Computed values

HSE predicts that a scandium–germanium defect pair (Sc_{Zr}–Ge_{Zr}) in m-O2Zr (charge 0, spin 1/2, about C1 symmetry, nucleus: Zr with 7 O at 2.08 to 2.22 Å, 3.17 Å from the atom with the most spin) (remark: a lower, rearranged state exists; the isotropic part lacks core polarization) has an axial ⁹¹Zr hyperfine coupling b (A∥ = a + 2b) of 0.25 MHz.
r2SCAN on HSE06 geometries predicts that a vacancy–tungsten defect pair (V_{Zr}–W_{Hf}) in HfO4Zr in Pc, monoclinic (polar orthorhombic phase, Hf and Zr in alternate (001) planes, charge -1, spin 1/2, about C1 symmetry, nucleus: Zr with 7 O at 2.04 to 2.31 Å, 3.22 Å from the atom with the most spin) (remark: this charge is never the stable one; the isotropic part lacks core polarization; in a test radical the isotropic part was over 25% off the all-electron value) has an axial ⁹¹Zr hyperfine coupling b (A∥ = a + 2b) of -0.16 MHz.